Task: estimate the r²SCAN+SOC result for neutral Sn on the Ta site (SnTa) (site 2 of 2) in Ta3Sn [P4/mmm] (32-atom supercell, Ta-rich conditions).
Answer: defect formation enthalpy ΔH_f 1.05 eV

Task: estimate the MACE-MPA-0 (machine-learned potential) result for Hf6GaSb2 [P-62m].
Answer: formation enthalpy -0.46 eV atom⁻¹

Task: estimate the r²SCAN result for the (11-20) surface of Mg6Y2Zr [P6/mmm] (8.9 Å film).
Answer: near-Fermi-level density of states (DOS, window half-width ≈ 0.2 eV) 1.132 states/eV per atom

Task: estimate the GGA-PBEsol result for LaAuGe [P63/mmc].
Answer: near-Fermi-level density of states (DOS, window half-width ≈ 0.4 eV) 0.542 states/eV per atom

Q: What does r²SCAN give for a (001)-oriented film of Sc2TaNbGe2 (thickness ~15 Å, Ti replacing the outermost Sc atoms)?
A: The near-Fermi-level density of states (DOS, window half-width ≈ 0.2 eV) is 0.558 states/eV per atom, the spin polarization P close to the Fermi level is 38.95 % and the maximum site-projected spin moment is 1.167 Bohr magnetons.

Task: estimate the optPBE-vdW result for LaPd [Pnma].
Answer: near-Fermi-level density of states (DOS, window half-width ≈ 0.4 eV) 0.768 states/eV per atom

Task: estimate the r²SCAN+SOC result for a Ga substitutional on Sn (GaSn) (site 4 of 6) in Pd6NiAu2Sn6 [P3m1] (1 in every 18 substituted) (remark: doubtful: it includes the strain energy of another functional's geometry).
Answer: ΔE_sub -0.45 eV

Task: estimate the GGA-PBEsol result for Ag2SnSTe2 [Cmc21].
Answer: bulk elastic modulus 48 GPa